DFT results

PBE+D3(BJ) run on 3R-tungsten disulphide, two-dimensional (2D) nanosheet, 3 layers finished: ⟨dNN⟩ = 2.408 Å, thickness t measured between outermost atomic centres = 15.28 Å, average layer spacing d_avg = 6.063 Å
DFT (r2SCAN) run on Ti4CN3 [P4/mmm], (110) surface, 10.6 Å film (remark: doubtful: it includes the strain energy of another functional's geometry) finished: surface energy σ = 1.51 J m-2